DFT results

PBE+D4 run on β-GaSe (P63/mmc, no. 194), Sb_Se defect, site fraction 1/16 (remark: doubtful) finished: M_tot per cell = 0.135 μ_B, largest on-site spin moment = 0.046 μ_B
PBE+D3 run on trigonal Mg2PCl (P3m1, no. 156), v_Cl (q = 0) defect, 36-atom simulation cell (remark: doubtful: a missing or small moment may come from starting with too little spin, or none) finished: M_tot per cell = 0.000 μ_B, largest on-site spin moment = 0.000 μ_B
DFT (PBEsol) run on Rb2CaSnCl6 (R3), neutral Cl vacancy (site 1 of 2), 30-atom cell finished: M_tot per cell = 1 μ_B, largest on-site spin moment = 0.323 μ_B
r²SCAN+rVV10 run on tetradymite-type Sb2SeTe2, Ti_Sb defect, 12.5% Ti-doped finished: M_tot per cell = 1 μ_B, largest on-site spin moment = 0.841 μ_B
r2SCAN meta-GGA run on orthorhombic MgAl2O4 (Imma, no. 74), Zn_Al defect (6-fold site), site fraction 1/8 finished: M_tot per cell = 1 μ_B, largest on-site spin moment = 0.150 μ_B
DFT (PBEsol) run on monoclinic YScGa4N6 (Cm, no. 8), Zn_Ga defect (site 2 of 2), 8.33% Zn-doped finished: M_tot per cell = 0.987 μ_B, largest on-site spin moment = 0.110 μ_B
DFT (PBEsol) run on orthorhombic ordered Hf0.75Zr0.25O2 (Pmm2, no. 25), Y_Hf defect (site 2 of 2), site fraction 1/6 (remark: doubtful) finished: M_tot per cell = 0.314 μ_B, largest on-site spin moment = 0.034 μ_B
DFT (PBEsol) run on trigonal ordered In0.75Ga0.25N (P3m1, no. 156), v_In (q = 0) defect (site 1 of 3), 32-atom simulation cell finished: M_tot per cell = 2.953 μ_B, largest on-site spin moment = 0.516 μ_B